## Co2Cu5 (R-3m)
PBEsol+DMFT results
largest local d moment surviving at long times in the paramagnet: 0.856 μB
maximum equal-time d-shell moment: 1.627 μB

## MoSi7C8 (I-4m2, no. 119), substitutional Ge impurity at the Si site (site 1 of 2), 1 in 14
PBEsol+DMFT results
largest local d moment surviving at long times in the paramagnet: 1.331 μB
maximum equal-time d-shell moment: 2.077 μB

## CuFeSb (R3m, no. 160), (11-20) surface, 6.1 Å film
PBEsol+DMFT results
remark: doubtful: the cells may differ in a second way, such as a distortion that only some of them made, so their differences needn't come from the stated change
largest local d moment surviving at long times in the paramagnet: 2.450 μB
maximum equal-time d-shell moment: 2.678 μB

## MgMnAu14 (P4/mmm, no. 123)
PBEsol+DMFT results
largest local d moment surviving at long times in the paramagnet: 3.982 μB
maximum equal-time d-shell moment: 4.055 μB

## CoPt3 (Pm-3m, no. 221), (111) surface, 8.8 Å film
PBEsol+DMFT results
largest local d moment surviving at long times in the paramagnet: 1.862 μB
maximum equal-time d-shell moment: 2.012 μB

## SrAgCrSe3 (P21/m), Pt substituting for Ag, 1 in 4
PBEsol+DMFT results
largest local d moment surviving at long times in the paramagnet: 3.289 μB
maximum equal-time d-shell moment: 3.485 μB

## Mg2Co3Ga (P63/mmc), (10-10) surface, 8.4 Å film
PBEsol+DMFT results
largest local d moment surviving at long times in the paramagnet: 0.843 μB
maximum equal-time d-shell moment: 1.510 μB
mass enhancement factor: 2.376

## VMnRuCo (F-43m, no. 216)
PBEsol+DMFT results
largest local d moment surviving at long times in the paramagnet: 3.515 μB
maximum equal-time d-shell moment: 3.689 μB